DFT results

We ran r2SCAN+U on LaCoB₃O₇ (Cmme) and found that its mean on site force constant (La) is 166 N/m, its mean on site force constant (Co) is 233 N/m, its mean on site force constant (B) is 477 N/m and its mean on site force constant (O) is 348 N/m. We ran DFT (r2SCAN) on L12 NbZn₃ and found that its mean on site force constant (Nb) is 218 N/m and its mean on site force constant (Zn) is 102 N/m. We ran DFT (r2SCAN) on Zr5Si4 (P41212) and found that its mean on site force constant (Zr) is 187 N/m and its mean on site force constant (Si) is 162 N/m. When gamma-CaSO₄ (P6₂22) is calculated with DFT (r2SCAN), the mean on site force constant (Ca) is 114 N/m, the mean on site force constant (S) is 1271 N/m and the mean on site force constant (O) is 370 N/m. When chalcopyrite InGaP2 (I-42d) is calculated with DFT (r2SCAN), the mean on site force constant (In) is 148 N/m, the mean on site force constant (Ga) is 160 N/m and the mean on site force constant (P) is 183 N/m. When TbNi4Si (Cmmm) is calculated with DFT (r2SCAN), the mean on site force constant (Tb) is 116 N/m, the mean on site force constant (Ni) is 147 N/m and the mean on site force constant (Si) is 164 N/m. We ran r2SCAN+rVV10 on Cu(SCN)₂ (P1̄) and found that its mean on site force constant (Cu) is 163 N/m, its mean on site force constant (C) is 762 N/m, its mean on site force constant (N) is 656 N/m and its mean on site force constant (S) is 226 N/m. When (O2)SnF5 (C2) is calculated with r2SCAN+rVV10, the mean on site force constant (Sn) is 530 N/m, the mean on site force constant (O) is 542 N/m and the mean on site force constant (F) is 130 N/m. When BaSnOTe (Pnma) is calculated with r2SCAN+rVV10, the mean on site force constant (Ba) is 83 N/m, the mean on site force constant (Sn) is 132 N/m, the mean on site force constant (O) is 132 N/m and the mean on site force constant (Te) is 56 N/m. When the barium zirconium tin oxide Ba₃ZrSn₂O₉ (P3̄m1) is calculated with DFT (r2SCAN), the mean on site force constant (Ba) is 105 N/m, the mean on site force constant (Zr) is 361 N/m, the mean on site force constant (Sn) is 410 N/m and the mean on site force constant (O) is 168 N/m. When SrLaAsTe (R3m) is calculated with r2SCAN+rVV10, the mean on site force constant (Sr) is 69 N/m, the mean on site force constant (La) is 103 N/m, the mean on site force constant (As) is 87 N/m and the mean on site force constant (Te) is 73 N/m. We ran DFT (r2SCAN) on SrZn2F6 (P-31m) and found that its mean on site force constant (Sr) is 119 N/m, its mean on site force constant (Zn) is 187 N/m and its mean on site force constant (F) is 97 N/m. We ran DFT (r2SCAN) on YCr2Si2 (I4/mmm) and found that its mean on site force constant (Y) is 125 N/m, its mean on site force constant (Cr) is 152 N/m and its mean on site force constant (Si) is 170 N/m. We ran DFT (r2SCAN) on Cr₃Pt intermetallic (Pm3̄n) and found that its mean on site force constant (Cr) is 142 N/m and its mean on site force constant (Pt) is 175 N/m. We ran DFT (r2SCAN) on Cu2SnS3 (Cmc21) and found that its mean on site force constant (Cu) is 60 N/m, its mean on site force constant (Sn) is 188 N/m and its mean on site force constant (S) is 136 N/m. When perovskite GdGaO₃ is calculated with DFT (r2SCAN), the mean on site force constant (Gd) is 222 N/m, the mean on site force constant (Ga) is 270 N/m and the mean on site force constant (O) is 188 N/m. When the bismuth scandium oxide BiScO₃ (Pnma) is calculated with DFT (r2SCAN), the mean on site force constant (Bi) is 178 N/m, the mean on site force constant (Sc) is 222 N/m and the mean on site force constant (O) is 138 N/m. We ran DFT (r2SCAN) on Li₃Sr₂C₆O₆N₆F (P6₃/m) and found that its mean on site force constant (Li) is 50 N/m, its mean on site force constant (Sr) is 98 N/m, its mean on site force constant (C) is 855 N/m, its mean on site force constant (O) is 391 N/m, its mean on site force constant (N) is 590 N/m and its mean on site force constant (F) is 88 N/m. When kesterite Cu₂ZnGeS₄ (I4̄) is calculated with DFT (r2SCAN), the mean on site force constant (Cu) is 66 N/m, the mean on site force constant (Zn) is 110 N/m, the mean on site force constant (Ge) is 230 N/m and the mean on site force constant (S) is 160 N/m. When the cobalt iron sulfide Co₅FeS₈ (F4̄3m) is calculated with DFT (r2SCAN), the mean on site force constant (Co) is 222 N/m, the mean on site force constant (Fe) is 151 N/m and the mean on site force constant (S) is 179 N/m. We ran DFT (r2SCAN) on ordered CoGa₀.₂Al₀.₈ (P4/mmm) and found that its mean on site force constant (Co) is 190 N/m, its mean on site force constant (Ga) is 176 N/m and its mean on site force constant (Al) is 181 N/m. We ran DFT (r2SCAN) on Ba₂Cu(BO₃)₂ (C2/m) and found that its mean on site force constant (Ba) is 106 N/m, its mean on site force constant (Cu) is 230 N/m, its mean on site force constant (B) is 592 N/m and its mean on site force constant (O) is 288 N/m. When the silver copper ruthenium fluoride AgCu₂RuF₈ (P1̄) is calculated with DFT (r2SCAN), the mean on site force constant (Ag) is 82 N/m, the mean on site force constant (Cu) is 175 N/m, the mean on site force constant (Ru) is 539 N/m and the mean on site force constant (F) is 113 N/m. We ran DFT (r2SCAN) on BaZn(SeO3)2 (P21/c) and found that its mean on site force constant (Ba) is 82 N/m, its mean on site force constant (Zn) is 172 N/m, its mean on site force constant (Se) is 566 N/m and its mean on site force constant (O) is 227 N/m. When orthorhombic BaNb₂O₆ (C222₁) is calculated with DFT (r2SCAN), the mean on site force constant (Ba) is 77 N/m, the mean on site force constant (Nb) is 480 N/m and the mean on site force constant (O) is 206 N/m. When Sr₂(NO₃)(OH)₃ (P6̄2m) is calculated with DFT (r2SCAN), the mean on site force constant (Sr) is 119 N/m, the mean on site force constant (N) is 932 N/m, the mean on site force constant (H) is 284 N/m and the mean on site force constant (O) is 357 N/m. We ran DFT (r2SCAN) on LaScTeO₆ (P3̄1c) and found that its mean on site force constant (La) is 145 N/m, its mean on site force constant (Sc) is 274 N/m, its mean on site force constant (Te) is 747 N/m and its mean on site force constant (O) is 210 N/m. We ran r2SCAN+U on the tin vanadium oxide SnVO₂ (C2/m) and found that its mean on site force constant (Sn) is 98 N/m, its mean on site force constant (V) is 257 N/m and its mean on site force constant (O) is 161 N/m. We ran DFT (r2SCAN) on the thallium chromium oxide Tl₂CrO₄ (C2/m) and found that its mean on site force constant (Tl) is 33 N/m, its mean on site force constant (Cr) is 956 N/m and its mean on site force constant (O) is 232 N/m. We ran DFT (r2SCAN) on YBi₂O₄Br (P4/mmm) and found that its mean on site force constant (Y) is 186 N/m, its mean on site force constant (Bi) is 216 N/m, its mean on site force constant (O) is 155 N/m and its mean on site force constant (Br) is 36 N/m. When NdFeO3 (Pnma) is calculated with r2SCAN+U, the mean on site force constant (Nd) is 203 N/m, the mean on site force constant (Fe) is 250 N/m and the mean on site force constant (O) is 168 N/m. We ran r2SCAN+rVV10 on WTeSe (P6̄m2) and found that its mean on site force constant (W) is 316 N/m, its mean on site force constant (Te) is 191 N/m and its mean on site force constant (Se) is 187 N/m.